Calculated properties

We ran HSE06 at r2SCAN's lattice on Li on Zn's site next to interstitial H in zinc-blende ZnSe (space group F-43m) (charge 0, C3v symmetry) (remark: the cell may be too small) and found that its defect bond length d_H-Se from a single-k-point calculation in the 64-site supercell is 1.466 Å and its defect bond length d_Li-H from a single-k-point calculation in the 64-site supercell is 2.215 Å.